First-principles data

- MoTe2 (space group P-6m2): r2SCAN+rVV10 and r2SCAN elastic tensor component C11 126 GPa, elastic tensor component C12 34.2 GPa, elastic tensor component C13 13.7 GPa, elastic tensor component C33 34.9 GPa, elastic tensor component C44 9.3 GPa
- Sc2SrO4 (space group Fd-3m): DFT-r2SCAN per-axis rms displacement of Sr atoms from equilibrium at 0 K 0.039 Å, per-axis rms displacement of Sc atoms from equilibrium at 0 K 0.042 Å, per-axis rms displacement of O atoms from equilibrium at 0 K 0.056 Å